{"formula": "MgSc3Ir2", "case": "(110) film, about 9 Å thick (on the ordered crystal's own axes), with Pt for the outermost Ir", "xc": "HISS", "remark": "doubtful: this k-mesh is coarse for a metal", "WF [eV]": 3.84}
{"formula": "Sc2RuBi(1 1 0) surface", "sg": "P4/mmm", "case": "d_slab = 4.6 Å", "xc": "r²SCAN+SOC", "WF [eV]": 4.09}
{"formula": "LaVOSe2(0 1 0) surface", "sg": "C2/m", "case": "d_slab = 5.8 Å", "xc": "r²SCAN", "WF [eV]": 4.01}
{"formula": "CaMgY2(1 1 0) surface", "sg": "P4/mmm", "case": "d_slab = 7.9 Å", "xc": "HSE06", "WF [eV]": 3.08}
{"formula": "Nb2CSe2", "sg": "R-3m", "case": "2D form, 3L", "xc": "r²SCAN+rVV10", "remark": "doubtful: the differences between the cells may be largely numerical noise or rounding", "WF [eV]": 5.21}
{"formula": "ScS(11-20) surface", "sg": "P63/mmc", "case": "d_slab = 3.6 Å", "xc": "PBEsol", "WF [eV]": 3.89}
{"formula": "Ti2RuRh(1 1 0) surface", "sg": "Fm-3m", "case": "d_slab = 10.8 Å", "xc": "WC", "WF [eV]": 4.46}
{"formula": "YScAg4(1 0 0) surface", "sg": "Cmmm", "case": "d_slab = 10.2 Å", "xc": "PBEsol", "WF [eV]": 3.85}
{"formula": "Ru4Ir4Ni(0 0 1) surface", "sg": "I4/mmm", "case": "d_slab = 7.5 Å", "xc": "optB88-vdW", "WF [eV]": 5.17}
{"formula": "Cu3Al", "sg": "P3m1", "case": "(11-20) surface, 6.6 Å film", "xc": "HSE06", "WF [eV]": 4.30}
{"formula": "Ta3Ru(1 1 0) surface", "sg": "Fm-3m", "case": "d_slab = 9.0 Å", "xc": "PBEsol", "WF [eV]": 4.67}
{"formula": "Cu8Si(1 0 0) surface", "sg": "I4/mmm", "case": "d_slab = 11.3 Å", "xc": "HSE06", "WF [eV]": 4.25}
{"formula": "Ti4FeRh(1 1 0) surface", "sg": "P4/mmm", "case": "d_slab = 6.4 Å", "xc": "vdW-DF2", "WF [eV]": 4.34}
{"formula": "ScAu2Zn", "sg": "Fm-3m", "case": "(110) surface, 4.6 Å film", "xc": "r²SCAN+D3(BJ)-ATM", "WF [eV]": 4.15}
{"formula": "Mg2RuSn", "sg": "P63/mmc", "case": "(0001) surface, 8.6 Å film", "xc": "PBEsol", "WF [eV]": 3.28}
{"formula": "SrNiAl2(11-20) surface", "sg": "R-3m", "case": "d_slab = 10.4 Å", "xc": "r²SCAN", "WF [eV]": 3.53}
{"formula": "Ti2PdSi2", "sg": "P4/mbm", "case": "(100) surface, 12.4 Å film", "xc": "r²SCAN+SOC", "WF [eV]": 3.73}
{"formula": "Ni6Ge2Si(10-10) surface", "sg": "P-62m", "case": "d_slab = 5.6 Å", "xc": "HSE06", "WF [eV]": 4.78}
{"formula": "CaLaPd2As2(11-20) surface", "sg": "P-3m1", "case": "d_slab = 6.4 Å", "xc": "r²SCAN", "WF [eV]": 4.09}
{"formula": "Zr4SiC2P", "sg": "P-6m2", "case": "(11-20) surface, 5.0 Å film", "xc": "r²SCAN", "WF [eV]": 3.39}
{"formula": "Pd2Te3(10-11) surface", "sg": "R-3c", "case": "d_slab = 11.5 Å", "xc": "MGGAC", "WF [eV]": 5.26}
{"formula": "Sc2ZrN2(11-20) surface", "sg": "R-3m", "case": "d_slab = 9.6 Å", "xc": "HSEsol", "WF [eV]": 3.03}
{"formula": "PtPd3(11-20) surface", "sg": "P-6m2", "case": "d_slab = 6.8 Å", "xc": "HSE06", "WF [eV]": 4.86}
{"formula": "La3RuIn", "case": "(10-10) slab, ~13 Å thick, indexed on the ordered crystal's axes, outermost La replaced by Lu", "xc": "PBEsol", "WF [eV]": 3.20}
{"formula": "Ti4Mo(1 0 0) surface", "sg": "P21/m", "case": "d_slab = 8.9 Å", "xc": "PBEsol", "WF [eV]": 3.86}
{"formula": "Hf4RuRh3", "sg": "I4/mmm", "case": "(100) surface, 9.0 Å film", "xc": "LDA", "WF [eV]": 3.97}
{"formula": "Mg3PtAu2", "sg": "P4/mmm", "case": "(110) surface, 11.2 Å film", "xc": "BLYP", "WF [eV]": 3.49}
{"formula": "IrPt8(1 1 0) surface", "sg": "I4/mmm", "case": "d_slab = 11.7 Å", "xc": "PBEsol", "WF [eV]": 5.76}
{"formula": "Cr2Ta2C3(1 1 0) surface", "sg": "C2/m", "case": "d_slab = 8.6 Å", "xc": "BEEF-vdW", "WF [eV]": 3.61}
{"formula": "YTi6Sn4(10-11) surface", "sg": "R-3m", "case": "d_slab = 14.5 Å", "xc": "r²SCAN", "WF [eV]": 3.82}
{"formula": "CoNi3", "sg": "P4/mmm", "case": "(110) surface, 5.2 Å film", "xc": "vdW-DF2", "WF [eV]": 4.64}
{"formula": "LaScPd2", "sg": "P4/mmm", "case": "(110) surface, 4.8 Å film", "xc": "r²SCAN", "WF [eV]": 2.84}